Measurements on PbBr2 (Pnma) find a band gap of 4.23 eV (from exciton spectrum). At the DD-RSH-CAM with spin-orbit coupling level, cotunnite-type PbBr$_2$ (r2SCAN+rVV10 optimized structure) shows a calculated minimum direct band gap of 4.14 eV.

According to r²SCAN0, antifluorite K$_2$Se (space group Fm-3m, no. 225) has a calculated minimum direct band gap of 4.00 eV.